DFT results

## cubic Y2O3 in Ia-3, Ca on Y's site next to Ge on Y's site, charge +1, spin 1/2, on the Y site with 6 O at a mean 2.28 Å and the Y site with 6 O at a mean 2.28 Å, about C1 symmetry, nucleus: Ge with 4 O at 1.79 to 1.82 Å, part of the defect, 2.93 Å from the atom with the most spin
DD-PBE0 on HSE06 geometries results
quadrupole coupling eQVzz/h of ⁷³Ge: 21.7 MHz
net spin on the atom (in its Voronoi cell): -0.004 electrons

## rutile germanium oxide, Tc<sub>Ge</sub>, charge +2, spin 1/2, about D2h symmetry, nucleus: Ge with 6 O at 1.84 to 1.92 Å, 2.96 Å from the atom with the most spin, mean of 2 alike
HSE results
quadrupole coupling eQVzz/h of ⁷³Ge: 11.6 MHz
field-gradient asymmetry η: 0.37
net spin on the atom (in its Voronoi cell): 0.017 electrons
net s spin on the atom (in its PAW sphere): 0.010 electrons
net p spin on the atom (in its PAW sphere): 0.011 electrons
net d spin on the atom (in its PAW sphere): 0.002 electrons